## fully H-covered Si(110) surface (one terminal H per first-layer Si), gain peak (mostly the symmetric C-H stretch of CH3 bonded to Si) in the infrared difference spectrum (after less before, reacting groups only, field normal to the surface, 20 cm-1 line width) of the step Si-H* + SiMe3(NMe2) → Si-SiMe3* + HNMe2, 1.3 nm² cell
r²SCAN+rVV10 results
remark: the product may have lower forms
harmonic vibrational wavenumber ν̃: 3011 cm⁻¹